Computed values

## hydroxylated α-Al₂O₃(0001) (15.3 bridging OH/nm²), Sb atom (in Cl2Sb; bonded to 2 Cl, and to O of the surface) of the adsorbed product of the step O-H* + SbCl3 → O-SbCl2* + HCl, coverage 0.73 per nm²
HSE06 ΔSCF on r2SCAN+rVV10 geometries results
remark: its lab check passed, but had no case like this; its calibration, in a metal, may not carry over; the product may have lower forms; less sure, as electrons probably drifted into a level that the hole pulls down
Sb 3d5/2 binding energy (referenced to the vacuum level of the adsorbate-free surface, calibrated to one measured line): 534.69 eV

## Ti at the Σ11 (332) symmetric tilt boundary about [1-10] in fcc Al, substituting for Al, 0.89 solute atoms per nm²
r2SCAN results
closest Ti-Al approach: 2.72 Å
extra boundary-normal displacement of the grains compared with the clean boundary (positive = expansion): -0.03 Å